Simulation summary

Crystal; Symmetry; Case; Method; Remark; Result
C5Si3Sn2; R3m; neutral C(Si) (site 2 of 3), 30-atom cell; HSE06@PBE; doubtful; calculated largest gap near E_F 1.518 eV
Cl4H2Mg3; I4/mmm; (1 0 0) slab, 10.9 Å film; PBE+D3; doubtful: it includes the strain energy of another functional's geometry; γ_surf 0.33 J/m²